SiH₂I₂* → SiHI₂* + H* on the Si-terminated tetragonal WSi₂(112) surface with 4.0 N(CH₃)₂/nm² preadsorbed, surface cell area 1.24 nm²
functional: harmonic transition-state theory on RPBE//rev-vdW-DF2
remark: the barrier may be too low, as DFT didn't follow the whole path
log10(k_rev/s⁻¹) at 300 °C, per site at unit coverages: 11.4
log10 of the probability of reaction per impinging gas molecule at 300 °C, provided the layer does not block it: -15.9